First-principles data

## amorphous SiO2 film surface with an areal OH density of 4.1/nm², reaction [C5H13O2Si]* + Ru(tmm)(CO)3 → [C5H13O2Si]Ru(tmm)(CO)2* + CO (Ru(tmm)(CO)3 = tricarbonyl(trimethylenemethane)ruthenium) at a full inhibitor layer of trimethoxy(propyl)silane (bound by Si(nPr)(OMe)3 + H* → SiC5H13O2* + CH4O; 2.8 per nm²), less one molecule per cell,, supercell area 1.45 nm², p_gas = 10 Pa
transition-state theory on optB88-vdW//r2SCAN+rVV10 results
remark: not checked against measurements; an unconfirmed saddle; one patch of a glass that a learned potential made; the slab has a lower form; with estimated vibrations
log10 of the net rate per site in s⁻¹, ignoring competing reactions (150 °C): -14.1
log10 of the net rate per site in s⁻¹, ignoring competing reactions (250 °C): -11.7
log10 of the net rate per site in s⁻¹, ignoring competing reactions (350 °C): -10.0